Computed values

Crystal & Case & Theory & Remark & Result \\
\hline
InAlP$_2$ (P-4m2) with O replacing 6.25% of the P atoms, i.e. 1.4×10²¹ O atoms per cm³ & atomically ordered alloy, neutral dopants on a regular lattice, r2SCAN cell of the dopant-free crystal, SOC off & HSE06 on r²SCAN geometries & not checked against measurements & net magnetisation per impurity atom 1 μB; atom-resolved magnetic moment M(O) 0.07 μB; spin magnetic moment on the atoms coordinating O 0.24 μB \\
rutile GeO2 (P42/mnm) with Mo on 2.08% of the Ge sites (7.5×10²⁰ cm⁻³) & periodic array of neutral dopants, at the undoped r2SCAN lattice, no spin-orbit coupling & TASK on r²SCAN geometries & not checked against measurements & net magnetisation per impurity atom 2 μB; atom-resolved magnetic moment M(Mo) 1.78 μB; spin magnetic moment on the atoms coordinating Mo -0.07 μB \\